| Compound | Space group | System | Theory | Median MFP of heat-carrying phonons [nm] | κ-weighted median phonon speed [km/s] | Thermal-conductivity-weighted median phonon lifetime [ps] |
|---|---|---|---|---|---|---|
| InGa2CrS6 | #15 | 300 K | r2SCAN meta-GGA | 120 | 3.0 | 33 |
| Cu2MnAlSe4 | I-4 | at 300 K | r2SCAN meta-GGA | 130 | 2.1 | 45 |
| Sr2YMn3O8 | P4/mmm | at 300 K | r2SCAN+U | 7.8 | 3.2 | 3.1 |
| double perovskite Sm2NiMnO6 | - | 300 K | r2SCAN+U | 74 | 3.2 | 19 |
| CrRh3 | Pm-3m | at 300 K | r2SCAN meta-GGA | 26 | 2.3 | 14 |
| MnSO4 | Cmcm | at 300 K | r2SCAN+U | 10 | 2.9 | 3.5 |
| MnInGaO4 | #74 | 600 K | r2SCAN+U | 68 | 3.3 | 17 |
| Ca3SeS2 | #164 | 300 K | r2SCAN meta-GGA | 25 | 2.7 | 9.8 |
| Ba3BiO3Cl3 | #62 | 300 K | r2SCAN+rVV10 | 18 | 1.5 | 11 |
| Sr3As2 | #164 | 300 K | r2SCAN+rVV10 | 8.3 | 2.5 | 3.0 |
| Mg2VF6 | P42/mnm | at 300 K | r2SCAN+U | 27 | 3.5 | 7.1 |
| BiInO3 | #62 | 300 K | r2SCAN meta-GGA | 16 | 2.2 | 7.4 |
| RbCr5S8 | #12 | 600 K | r2SCAN meta-GGA | 7.0 | 2.5 | 2.9 |
| double perovskite La2CoPtO6 | - | 300 K | r2SCAN+U | 38 | 2.5 | 15 |
| LiLuW2O8 | P2/c | at 600 K | r2SCAN meta-GGA | 3.5 | 2.0 | 2.0 |
| BiMgRuO6 | #163 | 300 K | r2SCAN meta-GGA | 31 | 2.7 | 11 |
| Cs2Pt3S4 | #69 | 600 K | r2SCAN+rVV10 | 7.3 | 1.5 | 4.8 |
| Ba3LaInS6 | #167 | 600 K | r2SCAN+rVV10 | 16 | 2.3 | 5.9 |
| CuGaCr4Se8 | #216 | 600 K | r2SCAN meta-GGA | 49 | 2.4 | 16 |
| wülfingite (Zn(OH)2) | - | 300 K | r2SCAN meta-GGA | 60 | 2.2 | 23 |
| Mn2Ge3O8 | #12 | 300 K | r2SCAN+U | 50 | 4.1 | 12 |
| diaspore (AlO(OH)) | #62 | 600 K | r2SCAN meta-GGA | 9.0 | 5.1 | 1.7 |
| NiPtS4 | P2/m | at 300 K | r2SCAN+rVV10 | 170 | 3.2 | 46 |
| As2O5 | P212121 | at 600 K | r2SCAN meta-GGA | 6.2 | 2.8 | 2.3 |
| RhGeTe3 | #148 | 600 K | r2SCAN+rVV10 | 89 | 2.2 | 39 |
| Ba6SbP3 | #11 | 300 K | r2SCAN+rVV10 | 16 | 1.4 | 10 |
| NaLa2OsO6 | P21/c | at 600 K | r2SCAN meta-GGA | 16 | 2.6 | 5.4 |
| MgZrNi2Sb2 | #122 | 300 K | r2SCAN meta-GGA | 48 | 2.9 | 14 |
| LaScGe2O7 | #5 | 600 K | r2SCAN meta-GGA | 7.0 | 2.8 | 2.3 |
| Bi2CuO4 | #108 | 300 K | r2SCAN meta-GGA | 44 | 2.1 | 22 |
| tetragonal SrMoO4 | - | 300 K | r2SCAN meta-GGA | 17 | 2.5 | 6.0 |
| Ca3IrN3 | #63 | 300 K | r2SCAN meta-GGA | 38 | 2.9 | 11 |